Computed values

- Ba2HgIn3 [Cm]: r2SCAN meta-GGA density 7.03 g/cm³, energy above competing phases 10 meV/atom, cohesive energy 2.59 eV/atom, states at Fermi level 0.41 per eV per atom
- Ti<sub>3</sub>GeO<sub>8</sub> [P2/m]: r2SCAN meta-GGA density 4.70 g/cm³, energy above competing phases 15 meV/atom, cohesive energy 6.32 eV/atom